formula & space group & case & theory & remark & result \\
\hline
hexagonal MoWRe6 & P-6m2, no. 187 & 2 + 2 superlattice & DFT-PBEsol & - & average DOS within approximately ±0.4 eV of the Fermi level 0.974 states/eV per atom \\
tetragonal BaSrMo2O6 & P4/mmm, no. 123 & - & DFT-PBE & - & average DOS within approximately ±0.4 eV of the Fermi level 0.382 states/eV per atom \\
trigonal Zr2S2SeTe & P3m1, no. 156 & - & optB88-vdW & doubtful & average DOS within approximately ±0.4 eV of the Fermi level 0.188 states/eV per atom \\
orthorhombic HfVAl2Sb2 & F222, no. 22 & - & DFT (LDA) & - & average DOS within approximately ±0.4 eV of the Fermi level 0.482 states/eV per atom \\
tetragonal Ti6AlInC2 & P4/mmm, no. 123 & 1 + 1 superlattice & DFT-PBEsol & - & average DOS within approximately ±0.4 eV of the Fermi level 0.686 states/eV per atom \\
trigonal CoZnOTe & P3m1, no. 156 & - & LAK & - & average DOS within approximately ±0.4 eV of the Fermi level 0.376 states/eV per atom; spin polarisation near the Fermi level -64.46 %; largest single-site spin moment (m_max) 2.402 Bohr magnetons \\
hexagonal SrPtAl & P-6m2, no. 187 & - & DFT-r2SCAN & - & average DOS within approximately ±0.4 eV of the Fermi level 0.577 states/eV per atom \\
orthorhombic Pd2GeSi & Pmn2_1, no. 31 & - & r2SCAN+D3(BJ) & - & average DOS within approximately ±0.4 eV of the Fermi level 0.247 states/eV per atom \\
RuOs & P-3m1 & 2 + 2 superlattice & PW91 & - & average DOS within approximately ±0.4 eV of the Fermi level 0.749 states/eV per atom \\
hexagonal MoN & P6_3/mmc, no. 194 & - & r2SCAN+rVV10 & - & average DOS within approximately ±0.4 eV of the Fermi level 0.372 states/eV per atom \\
tetragonal HfTiN & P-42_1m, no. 113 & 2 + 2 superlattice & DFT-PBE & - & average DOS within approximately ±0.4 eV of the Fermi level 0.484 states/eV per atom \\
silver subfluoride (Ag2F) & P-3m1 & - & PW91 & - & average DOS within approximately ±0.4 eV of the Fermi level 0.121 states/eV per atom \\
trigonal Cd2MnNiO4 & P3m1, no. 156 & 2 + 2 superlattice & optB88-vdW & not the ground state & average DOS within approximately ±0.4 eV of the Fermi level 0.382 states/eV per atom; spin polarisation near the Fermi level -38.27 %; largest single-site spin moment (m_max) 4.294 Bohr magnetons \\
monoclinic Hf4CN3 & C2/m, no. 12 & - & DFT-r2SCAN & - & average DOS within approximately ±0.4 eV of the Fermi level 0.250 states/eV per atom \\
hexagonal TaWS4 & P-6m2, no. 187 & - & DFT (LDA) & - & average DOS within approximately ±0.4 eV of the Fermi level 0.333 states/eV per atom \\
orthorhombic PtGe & - & - & DFT-PBE & - & average DOS within approximately ±0.4 eV of the Fermi level 0.286 states/eV per atom \\
orthorhombic Ni2GeSi & Pmc2_1, no. 26 & - & DFT-r2SCAN & - & average DOS within approximately ±0.4 eV of the Fermi level 0.280 states/eV per atom \\
orthorhombic AgAuCuIn & Pmm2, no. 25 & 1 + 1 superlattice & DFT (LDA) & - & average DOS within approximately ±0.4 eV of the Fermi level 0.290 states/eV per atom \\
trigonal Pd2Ni2SeSTe2 & P3m1, no. 156 & 1 + 1 superlattice & DFT-PBEsol & - & average DOS within approximately ±0.4 eV of the Fermi level 0.600 states/eV per atom \\
orthorhombic TiNbCo2Pt2Al2 & Pmmm, no. 47 & 1 + 1 superlattice & DFT-r2SCAN & doubtful: the average over energy may be far from the value at the Fermi level itself, and can even change the other way & average DOS within approximately ±0.4 eV of the Fermi level 0.885 states/eV per atom \\
orthorhombic YAlSi & Cmcm, no. 63 & - & DFT (LDA) & - & average DOS within approximately ±0.4 eV of the Fermi level 0.292 states/eV per atom \\
rhombohedral Ga2PSb & R3m, no. 160 & - & PW91 & - & average DOS within approximately ±0.4 eV of the Fermi level 0.067 states/eV per atom \\
HfTiPd2Cd2Zn2 & Pmm2 & 1 + 1 superlattice & DFT-PBEsol & doubtful: the average over energy may be far from the value at the Fermi level itself, and can even change the other way & average DOS within approximately ±0.4 eV of the Fermi level 0.672 states/eV per atom \\
Ta2SnPbS4 & P-6m2 & 2 + 2 superlattice & DFT-PBEsol & doubtful & average DOS within approximately ±0.4 eV of the Fermi level 0.314 states/eV per atom \\
monoclinic RuRhCoNi & Pm, no. 6 & 1 + 1 superlattice & SCAN & - & average DOS within approximately ±0.4 eV of the Fermi level 1.024 states/eV per atom; spin polarisation near the Fermi level -17.36 %; largest single-site spin moment (m_max) 2.087 Bohr magnetons \\
tetragonal GdGeSn & I-4m2, no. 119 & - & LDA+U & - & average DOS within approximately ±0.4 eV of the Fermi level 0.442 states/eV per atom; spin polarisation near the Fermi level -3.45 %; largest single-site spin moment (m_max) 6.958 Bohr magnetons \\
tetragonal Re3Ir & I4/mmm, no. 139 & - & DFT-PBEsol & - & average DOS within approximately ±0.4 eV of the Fermi level 0.762 states/eV per atom \\
fcc Ir & - & - & WC+SOC & - & average DOS within approximately ±0.4 eV of the Fermi level 1.010 states/eV per atom \\
orthorhombic Ti2HfSiS8 & Pmmm, no. 47 & 1 + 1 superlattice & DFT-PBEsol & - & average DOS within approximately ±0.4 eV of the Fermi level 0.193 states/eV per atom \\
rhombohedral MnRuO3 & R3c, no. 161 & - & DFT-PBEsol & - & average DOS within approximately ±0.4 eV of the Fermi level 0.489 states/eV per atom; spin polarisation near the Fermi level 64.07 %; largest single-site spin moment (m_max) 3.264 Bohr magnetons \\
monoclinic HfZrS2TeSe & Pm, no. 6 & 1 + 1 superlattice & DFT-r2SCAN & - & average DOS within approximately ±0.4 eV of the Fermi level 0.097 states/eV per atom \\
orthorhombic PtAu & Cmme, no. 67 & 2 + 2 superlattice & DFT-PBE & doubtful & average DOS within approximately ±0.4 eV of the Fermi level 0.750 states/eV per atom \\